Computed values

| crystal | symmetry | method | E$_{mix}$ (ref. ZnO and MgO, both P63mc) [meV atom⁻¹] |
|---|---|---|---|
| Mg2ZnO3 | Cmc21 | rigid-ion Morse (force field) | -0.935 |
| magnesium zinc oxide (Mg$_5$ZnO$_6$) | P31m, No. 157 | GGA-PBE | -4.025 |